Calculated properties

| Formula | Case | Theory | Remark | Gibbs energy of reaction at 100 °C and 1 bar [kJ/mol] | Gibbs energy of reaction at 200 °C and 1 bar [kJ/mol] | Gibbs energy of reaction at 300 °C and 1 bar [kJ/mol] | Gibbs energy of reaction at 400 °C and 1 bar [kJ/mol] |
|---|---|---|---|---|---|---|---|
| gas-phase reaction Hf(CH3O)3Cp + C6H5OH → Hf(OC6H5)(CH3O)2Cp + CH3OH | second reactant: a molecular model of a phenolic hydroxyl; surface modeled: an oxidised carbon mask, or a resist | ωB97M-V//ωB97X-D3(BJ) | not checked against measurements | -5.1 | -2.8 | -0.4 | 2.0 |
| gas-phase reaction HfI4 + B(OH)(OSiH3)2 → Hf(OB(OSiH3)2)I3 + HI | second reactant: a molecular model of boron's hydroxyl; surface modeled: silica | ωB97M-V//ωB97X-D3(BJ) | not checked against measurements; the new group bends back onto the metal, which a surface may not allow | -14.2 | -11.6 | -9.2 | -6.7 |